GLLB-SC run on B4N3P (space group R-3m) finished: me* = 0.80 m0
r²SCAN run on GeSi₁₁ (space group No. 25) (remark: doubtful) finished: me* = 0.26 m0
revPBE+D3(BJ) run on Al₃P₂As (space group No. 156), (0001) biaxial strain, ε = +1.6% finished: me* = 0.33 m0
PW91 run on Na₂TaNbO₆ (space group No. 123) (remark: doubtful) finished: me* = 0.42 m0
PBE+D3(BJ) run on ZrPtS4 (space group C2/m) finished: me* = 0.94 m0
LDA run on BiSc₂AlO₆ (space group No. 146), using the BiFe₂AlO₆ cell parameters finished: me* = 0.88 m0
PBEsol+D3 run on magnesium oxide finished: me* = 0.33 m0
GGA-PBE run on NaTlZn₂F₆ (space group No. 25), at 5 gigapascals finished: me* = 0.59 m0
GGA-PBE run on Sr₂ZrTiO₆ (space group No. 99) (remark: doubtful) finished: me* = 0.73 m0
GFN1-xTB (tight binding) run on GeTi3O8 (space group Pmmm) finished: me* = 1.82 m0
r²SCAN run on Mg2Cd4Se3Te3 (space group P3m1), -2.4% uniaxial strain along [11-20], other dimensions held (remark: doubtful: the differences between the cells may be largely numerical noise or rounding) finished: me* = 0.15 m0
r²SCAN run on SiSe2 (space group I-42d), on the lattice of GeSe2 (remark: doubtful) finished: me* = 0.64 m0
GGA-PBEsol run on ordered Cd₀.₂Zn₀.₈Se (space group No. 119), (100) biaxial strain, ε = -1% finished: me* = 0.08 m0
r²SCAN run on HgP₄ (space group No. 14) finished: me* = 0.34 m0
GGA-PBEsol run on Pb₃GeSSe₂Te, atomically thin sheet, uniaxial Δa/a0 = -0.75%, with a the shortest lattice vector finished: me* = 0.14 m0
AM05 run on In₂AlBN₄ (space group No. 8) finished: me* = 0.17 m0
GGA-PBE run on BaPSe₃ (space group No. 14), using the BaPS₃ cell parameters (remark: doubtful) finished: me* = 0.62 m0
PBE+D3(BJ) run on In₂GaAlS₆ (space group No. 8), (010) biaxial strain, ε = +3% finished: me* = 0.52 m0
GGA-PBEsol run on Li6MgF8 (space group Fm-3m) finished: me* = 0.74 m0
LDA run on WMoTe4 (space group P-6m2) finished: me* = 0.46 m0
optB88-vdW run on MoSSe (space group No. 187), -0.5% strain applied along the [112̄0] axis (remark: doubtful) finished: me* = 0.66 m0
RPBE run on K₂Zn₃P₂Br₂ (space group No. 46), shear strain of +1.5% between the [001] and [100] directions finished: me* = 0.29 m0
GGA-PBEsol run on MgCdZn2S4 (space group P3m1) finished: me* = 0.18 m0
GGA-PBE run on MgHgW₂O₈ (space group No. 3) (remark: doubtful) finished: me* = 1.72 m0